Q: What does r2SCAN+rVV10 with HSE06 band edges give for P21/m MoTe2(001) on P63/m LaBr3(10-11) (remark: this method failed a lab check: a barrier's change between two metals on one substrate)?
A: The electron barrier is 1.56 eV and the hole barrier is 2.85 eV.